Formula, System, Theory, Remark, Gibbs free energy change from the isolated reactants to the second transition state (involving 2 H transfers) at 25 °C [kJ mol⁻¹]
the aqueous oxidation of the Si-H bond of SiH2(OH)-H by peracetic acid, "3 further explicit waters, etchant at 1 mol/L, multistep oxidation", r2SCAN-D4/SMD//B3LYP-D4, "this method missed its lab check; in ωB97M-V/SMD it lies below a neighboring minimum, so is no barrier from that side", 48.5